{"compound": "bare W(110)", "system": "surface W atom (bonded to 10 W, and to 2 Cl of the adsorbate; 0.1 Å above the adsorbate-free surface's top heavy atom) beside the adsorbed product of the step TiCl2* → TiCl* + Cl* (earlier: TiCl4 dissociates at its bond to Cl, then the fragment gives Cl to the face), coverage 0.88 per nm²", "method": "PBEsol ΔSCF on r2SCAN+rVV10 geometries", "remark": "its lab check passed, but had no case like this; the product may have lower forms", "EB(W 4f7/2) (EF = 0, calibrated to one experimental line) [eV]": 31.38, "tungsten 4f7/2 core-electron binding energy shift (ΔCEBE) from the same level in the substrate [eV]": -0.01}